DFT results

At the DFT (LDA) level, Rb$_3$Br$_2$Cl in Cmcm, #63 (keeping the Cs$_3$Br$_2$Cl lattice) shows a calculated E$_g$ (direct) of 3.606 eV.
At the rSCAN level, KBaSeI in P4/mmm, #123 shows a calculated E$_g$ (direct) of 2.630 eV.
According to DFT-HSE06, CaS3 in Aea2 has a calculated E$_g$ (direct) of 1.948 eV.
At the DFT-r2SCAN level, Sc$_2$ZnO$_4$ in R3m, #160 (at 4 GPa) shows a calculated E$_g$ (direct) of 3.653 eV.
At the AM05+SOC level, Fr2CdH4 in I4/mmm shows a calculated E$_g$ (direct) of 1.585 eV.
At the DFT-HSE06 level, B3As2Sb in P3m1 (-2.25% biaxial strain in the (10-10) plane) shows a calculated E$_g$ (direct) of 2.149 eV.
At the DD-r²SCANH level, KLa2TaS4O2 in P-1 shows a calculated E$_g$ (direct) of 2.976 eV.
At the DFT-HSE06 level, ordered Mg$_{0.5}$Cd$_{0.5}$O in C2/c, #15 shows a calculated E$_g$ (direct) of 2.594 eV.
According to DFT-HSE06, PbZn$_2$SeTe$_2$ in Cm, #8 (keeping the PbCd$_2$SeTe$_2$ lattice) has a calculated E$_g$ (direct) of 1.930 eV.
According to r²SCAN0, Rb$_4$AuHCl$_2$ in P2/m, #10 has a calculated E$_g$ (direct) of 4.376 eV.
According to r²SCANh, ZrTi2O6 in Cm has a calculated E$_g$ (direct) of 4.346 eV.
According to RS-DDH, Ba$_2$SrMgS$_4$ in Cmmm, #65 has a calculated E$_g$ (direct) of 3.616 eV.
At the PBE0 level, Rb$_2$Ba$_2$BiSb in P$\bar{4}$m2, #115 shows a calculated E$_g$ (direct) of 1.912 eV, a G$_{VRH}$ of 8.56 GPa, an E$_{Hill}$ of 22.21 GPa, a stiffness matrix element C11 of 29.16 GPa, a stiffness matrix element C12 of 14.95 GPa and a stiffness matrix element C13 of 10.87 GPa.
According to DFT-HSE06, B2NP in Pmn21 (at 9 GPa) has a calculated E$_g$ (direct) of 1.597 eV.
At the TASK level, Na2Mg2AsBi in P4mm shows a calculated E$_g$ (direct) of 2.006 eV.
According to sX-LDA, ordered In$_{0.5}$Al$_{0.25}$Ga$_{0.25}$Se in P1, #1 ((001) biaxial strain, ε = +1.6%) has a calculated E$_g$ (direct) of 1.069 eV.
At the DFT-HSE06 level, NaLaO$_2$ in R3m, #160 shows a calculated E$_g$ (direct) of 5.450 eV.
According to HSEsol, PbBi$_2$TiO$_6$ in R3, #146 has a calculated E$_g$ (direct) of 3.375 eV.
According to Hartree-Fock, K2AgIrCl6 in #164 (-0.5% [1-100] uniaxial strain) has a calculated E$_g$ (direct) of 11.71 eV.
According to TASK, ordered GaAs$_{0.5}$Sb$_{0.5}$ in Pmm2, #25 has a calculated E$_g$ (direct) of 0.539 eV. As measured, GaAs0.5Sb0.5 (alloy, F-43m) has a band gap of 0.81 eV.
At the HISS level, Na$_3$Ba$_2$CaP$_2$Bi in Amm2, #38 shows a calculated E$_g$ (direct) of 1.548 eV.
According to PBE0, InGaAlBAs$_4$ in I$\bar{4}$, #82 (keeping the InGaAlBP$_4$ lattice) has a calculated E$_g$ (direct) of 2.089 eV.
According to DFT-HSE06, Co$_2$NiSi$_3$P$_6$ in C2, #5 ((010) biaxial strain, ε = +1.2%) (remark: doubtful) has a calculated E$_g$ (direct) of 0.508 eV.
According to DFT-HSE06, InGa$_5$AlAs$_7$ in R3m, #160 has a calculated E$_g$ (direct) of 1.011 eV and a reciprocal of the direction-averaged inverse hole effective mass of 0.209 mₑ.